First-principles data

monoclinic Sn2H2Cl4 (space group #14), +2% biaxial strain in the (001) plane, other dimensions held / hybrid DFT (HSE06) / computed minimum direct energy gap 4.405 eV
HfTiPd4 (space group Pmma) / DFT (r2SCAN) (remark: doubtful: it relaxed to a cell whose proportions differ from the given one's by over 8%) / E_form -0.74 eV per atom
trigonal Nb2SSeTe2 (space group #156), P3m1 order with 10% unlike pairs / hybrid DFT (HSE06) / computed energy gap 0.00 eV
tetragonal NaTaF6 (sodium hexafluorotantalate) (space group #132), +4.5% shear strain between [001] and [110] / HSE06+BSE / binding energy of the first direct exciton 3.888 eV / energy of the lowest optically active exciton 5.823 eV / BSE refractive index at 589 nm 1.528
orthorhombic Ni3Pd3AgBi (space group #38), spins alternating (001) planes / HISS / net magnetic moment μ 0.00 μB/atom
monoclinic ErTaO4 (erbium orthotantalate) (space group #13), on the lattice of ScTaO4 / DFT (PBEsol) / net magnetic moment μ 0.50 μB/atom
rhombohedral ScCuTe2 (space group #166) / r²SCAN+rVV10 / E_form -0.76 eV per atom
trigonal InGa3Tl4Se8 (space group #156), +0.5% biaxial strain in the (0001) plane / optPBE-vdW / volume 30.3 A^3/atom